Simulation summary

With r²SCAN+rVV10//rev-vdW-DF2, we obtain for the reaction Al(C2H5)3* → Al(C2H5)2* + C2H5* on Al/Ir-terminated IrAl(110) (remark: the same calculation in rev-vdW-DF2 missed its lab check; a bond is so stretched that an adsorbate may be little more than its pieces; it probably has a faster way to split; no saddle, as the path falls straight to the products) an energy of the highest point on the proposed path relative to the adsorbed reactant of 0.00 eV.
Calculations on surface decomposition of Mo(CH$_3$)* to Mo* + CH$_3$* over Mo(321) with optB88-vdW//rev-vdW-DF2 (remark: the same calculation in rev-vdW-DF2 missed its lab check; no saddle, as the path falls straight to the products) yield an energy of the highest point on the proposed path relative to the adsorbed reactant of 0.03 eV.